Simulation summary

## CoSnTe in Pbca
r²SCAN results
total magnetic moment per atom: 0.00 μ_B/atom

## CdF₂·2H₂O in P4₂/nmc
r2SCAN+rVV10 results
formation energy from the elements: -1.53 eV per atom

## KLiAgSbS₄ in P4̄2₁m
r2SCAN+rVV10 results
G-modulus: 14 GPa
elastic modulus: 38 GPa

## SiAs₄Te₇ in P3̄m1
HSE06 results
theoretical direct band gap: 0.38 eV

## skutterudite EuPt₄Ge₁₂(100) surface
RPBE results
DFT-RPBE adsorption energy E_ads of H: 0.06 eV
energy of adsorption of CH₃ (GGA-RPBE): 0.59 eV
RPBE-calculated ΔE_ads(H) − ΔE_ads(CH₃): -0.53 eV

## Zr3Al2Si in C2/c
r²SCAN results
G-modulus: 72 GPa
elastic modulus: 180 GPa

## Ra₂GeO₄ in Pbam
r²SCAN results
density: 7.66 g/cm³
ΔE vs. competing phases: 28 meV atom⁻¹
atomisation energy per atom: 5.19 eV per atom

## Gd4Cr4SiO20 in I41/a
r²SCAN results
density: 5.42 g/cm³
ΔE vs. competing phases: 20 meV atom⁻¹
atomisation energy per atom: 5.83 eV per atom